[BEEF-vdW] Na2Li2HfO4 (space group C2/m, monoclinic): electron effective mass m* = 0.58 m_e
[mTASK] WSSe (space group Pnnm, orthorhombic), ultrathin sheet, 2 layers: electron effective mass m* = 0.29 m_e
[HSE] Zn2AlGa3Se8 (space group R-3m, rhombohedral): electron effective mass m* = 0.21 m_e
[r2SCAN+D3(BJ)] Te2SeO7 (space group Pmn21), sheet, 1 layer: electron effective mass m* = 1.51 m_e
[HSE] CsLu2Br7 (space group Cmmm, orthorhombic): electron effective mass m* = 0.79 m_e
[AK13] CaSrZnBi2 (space group Cmc2_1, orthorhombic): electron effective mass m* = 0.15 m_e
[r2SCAN+D3(BJ)] Re2SSe2Te (space group P-1, triclinic), ultrathin sheet, 2 layers: electron effective mass m* = 1.83 m_e
[HISS+SOC] Li2BaGeO4 (space group I-42m): electron effective mass m* = 0.47 m_e
[GGA-PBEsol] Cd2Hg2ZnS5 (space group Cm, monoclinic): electron effective mass m* = 0.06 m_e
[HLE17] C3NH5Br (space group P-1) (remark: doubtful): electron effective mass m* = 3.90 m_e
[GGA-PBEsol] W2OsTe4 (space group P-1, triclinic) (remark: doubtful: the gap is so narrow that the bands may be inverted): electron effective mass m* = 0.62 m_e
[HSE] K2LaBiSe4 (space group P2/m, monoclinic) (remark: doubtful): electron effective mass m* = 0.30 m_e
[r2SCAN+D3(BJ)] HfZr4PtS12 (space group C2/m, monoclinic): electron effective mass m* = 0.74 m_e
[rVV10] In2Ga4Te3S3 (space group Cm, monoclinic), ultrathin sheet, 1 layer: electron effective mass m* = 0.25 m_e
[r²SCAN] FrCs3H4O4 (space group P1, triclinic): electron effective mass m* = 0.35 m_e
[PBEsol+D3] CdAt2 (space group R-3m, rhombohedral), ultrathin sheet, 2 layers: electron effective mass m* = 0.15 m_e